First-principles data

Calculations on the band of the symmetric C-H stretch of CH2 bonded to C and S (one mode per cell) at the reacting site after the step EtSH → SEt* + H* (EtSH dissociates at a bond to H) on pristine Co(0001) (cell covering 0.8 square nanometres) with PBEsol (remark: the product may have lower forms) yield a bond length averaged over the stretching bonds of 1.103 Å.

Calculations on a vacuum-separated ZrO2 (-101) slab containing 16 cation layers and constructed from the monoclinic structure (space group P21/c) (no adsorbates) with r²SCAN+rVV10 (remark: not checked against measurements) yield a mean Bader charge of the cations in cation layer 1, counted inward from the surface and averaged over the two faces of 2.59 e, a mean Bader charge of the cations in cation layer 2, counted inward from the surface and averaged over the two faces of 2.66 e, a mean Bader charge of the cations in cation layer 3, counted inward from the surface and averaged over the two faces of 2.67 e, a mean Bader charge of the cations in cation layer 4, counted inward from the surface and averaged over the two faces of 2.68 e, a mean Bader charge of the cations in cation layer 5, counted inward from the surface and averaged over the two faces of 2.67 e and a mean Bader charge of the cations in cation layer 6, counted inward from the surface and averaged over the two faces of 2.67 e.

With RPBE, we obtain for Cl substituting for Si at the coincidence interface of tetragonal MoSi2(110) with Ti(0001) (areal solute density 1/0.71 nm⁻², commensurate 4:9 surface cells, θ = 0.1°, ε(Ti) = 2.8%, 2.5%) (remark: not checked against measurements; an idealized interface, with no sites tried inside the Ti; a lower structure may exist; a lower, rearranged form isn't counted) a solute segregation energy to the energetically preferred site from a substitutional site in bulk MoSi2 (negative if bound) of -1.67 eV.

With r²SCAN+rVV10, we obtain for the reaction Ru(tmm)(CO)3 → Ru(tmm)(CO)2* + CO* (Ru(tmm)(CO)3 = tricarbonyl(trimethylenemethane)ruthenium) at a full inhibitor layer of aniline (bound by aniline → C6H6N* + ½ H2; 2.6 per nm²) on bare Mo(110) (1.54 nm² cell) (remark: not checked against measurements; from a constrained structure, not a true saddle; the inhibitors move aside, over an unknown barrier; the top may be a constrained point on the way into the layer) a ΔE‡ relative to the separated reactants of 0.60 eV, an activation barrier from the adsorbed state of 1.14 eV and a TS energy on the inhibited surface relative to that on the uninhibited surface, each at its best site of 5.95 eV.

With RPBE//r²SCAN+rVV10, we obtain for the reaction Zn* + F* + SiH4(g) → ZnH* + SiH3F(g) at a top Zn atom (originally bonded to 4 F and 1 O) on fluorinated wz-ZnO(10-10), 11.9 F nm⁻² (simulation cell with a 1.34 nm² cross-section parallel to the surface) (remark: not checked against measurements; a state may be metastable; the surface is metastable, as it has a lower form) a reaction energy of the ligand uptake step of -0.25 eV.

Calculations on a vacuum-separated Hf0.5Zr0.5O2 (010) slab containing 6 cation planes and constructed from the antipolar orthorhombic structure (space group Pbca) (bare slab biaxially strained by +3%, Hf and Zr on alternating cation planes, indices based on a 10.0 × 5.2 × 5.1 Å unit cell) with r²SCAN+rVV10 (remark: not checked against measurements) yield an in-plane stress along the 5.21 Å cell edge in the bulk crystal at the same strain (tensile positive) of 12.83 GPa, an in-plane normal stress of the equally strained bulk transverse to the 5.21 Å lattice vector (positive in tension) of 11.96 GPa and a bulk shear stress magnitude τ at the same strain (in-plane, along the 5.21 Å cell edge) of 0.00 GPa.

Calculations on the adsorbed product of the step O-H* + Hf(NMe2)4 → O-Hf(NMe2)3* + HNMe2 on amorphous HfO2 surface with OH at an areal density of 6.7 nm⁻² (adsorbate coverage of 0.84 per nm²) with r²SCAN on r²SCAN+rVV10 geometries (remark: one small patch, and a learned potential made the glass; the product may have lower forms) yield an adsorption-induced vacuum level shift ΔE_vac (relative to the surface without adsorbate) of -0.01 eV.

Calculations on the CH2C(CH)CH* ⟶ CH2C(C)CH* + H* dissociation on the mixed Ru/Si-terminated (110) facet of RuSi (CsCl type) with optB88-vdW//rev-vdW-DF2 (remark: not checked against measurements) yield a reaction energy with each species adsorbed separately of 0.35 eV.